First-principles data

Q: What does rev-vdW-DF2//r²SCAN+rVV10 give for the ligand transfer F* + AlCl3 → Cl* + AlFCl2, which hands Cl to a top Ga atom (originally bonded to 3 F and 2 O) on fluorinated (010)-oriented beta-phase Ga2O3, fluorine areal density 11.6×10¹⁴ cm⁻² (lateral cell area of 1.37 nm²) (remark: not checked against measurements; the surface is metastable, as it has a lower form)?
A: The energy of the most strongly bound state found (relative to the separated reactants) is -2.75 eV and the reaction energy (from the most strongly bound state found to the separated products) is 2.13 eV.

Q: What does rev-vdW-DF2//r²SCAN+rVV10 give for the ligand transfer F* + HBr → Br* + HF, which hands Br to a top Zr atom (originally bonded to 5 F and 3 O) on ZrO2(-111) (monoclinic, fluorinated surface, 18.0 F/nm²) (lateral cell area of 1.33 nm²) (remark: not checked against measurements; the starting site has a lower form; the surface is metastable, as it has a lower form)?
A: The energy of the most strongly bound state found (relative to the separated reactants) is -0.27 eV.

Task: estimate the RPBE//r²SCAN+rVV10 result for the ligand transfer F* + SiCl2(CH3)2 → Cl* + SiFCl(CH3)2, which hands Cl to a top Zn atom (originally bonded to 4 F and 1 O) on fluorinated w-ZnO(10-10) (11.9 F/nm²) (lateral cell area of 1.34 nm²) (remark: not checked against measurements; the surface is metastable, as it has a lower form).
Answer: energy of the most strongly bound state found (relative to the separated reactants) -0.44 eV and reaction energy (from the most strongly bound state found to the separated products) -0.38 eV

Task: estimate the HSE06-D3(BJ)//r²SCAN+rVV10 result for the ligand transfer F* + BBr3 → Br* + BFBr2, which hands Br to a top Al atom (originally bonded to 5 F) on α-AlF3(01-12) at its fivefold site (1.92 nm² cell) (remark: not checked against measurements).
Answer: energy of the most strongly bound state found (relative to the separated reactants) -1.57 eV

Q: What does rev-vdW-DF2//r²SCAN+rVV10 give for the ligand transfer F* + Al(C2H5)3 → C2H5* + AlF(C2H5)2, which hands C2H5 to a top Hf atom (originally bonded to 5 F and 1 O) on amorphous HfO2 with 6.7 F per nm² (1.19 nm² cell) (remark: not checked against measurements; one patch of a glass that a learned potential made; the surface is metastable, as it has a lower form)?
A: The energy of the most strongly bound state found (relative to the separated reactants) is -1.64 eV and the reaction energy (from the most strongly bound state found to the separated products) is 1.78 eV.

Task: estimate the RPBE//r²SCAN+rVV10 result for the ligand transfer F* + Hacac → acac* + HF, which hands acac to a top In atom (originally bonded to 3 O and 3 F) on fluorinated (111) facet of bixbyite In2O3 carrying 3.4 F per square nanometre (lateral cell area of 1.78 nm²) (remark: not checked against measurements).
Answer: energy of the most strongly bound state found (relative to the separated reactants) 0.14 eV

Task: estimate the RPBE//r²SCAN+rVV10 result for the ligand transfer F* + HI → I* + HF, which hands I to a top Sc atom (originally bonded to 5 F) on ScF3(100) at its fivefold site (1.62 nm² cell) (remark: not checked against measurements).
Answer: energy of the most strongly bound state found (relative to the separated reactants) -0.41 eV and reaction energy (from the most strongly bound state found to the separated products) 0.77 eV

Q: What does RPBE//r²SCAN+rVV10 give for the ligand transfer F* + BF2Cl → Cl* + BF3, which hands Cl to a top Hf atom (originally bonded to 6 F) on HfF4(100) surface (lateral cell area of 1.52 nm²) (remark: not checked against measurements)?
A: The energy of the most strongly bound state found (relative to the separated reactants) is 0.36 eV and the reaction energy (from the most strongly bound state found to the separated products) is -0.56 eV.

Task: estimate the RPBE//r²SCAN+rVV10 result for the ligand transfer F* + Al(C2H5)3 → C2H5* + AlF(C2H5)2, which hands C2H5 to a top Al atom (originally bonded to 2 O and 2 F) on amorphous-phase Al2O3, θ(F) = 7.2 nm⁻² (lateral cell area of 1.11 nm²) (remark: not checked against measurements; one patch of a glass that a learned potential made; the surface is metastable, as it has a lower form).
Answer: energy of the most strongly bound state found (relative to the separated reactants) -1.08 eV and reaction energy (from the most strongly bound state found to the separated products) 0.90 eV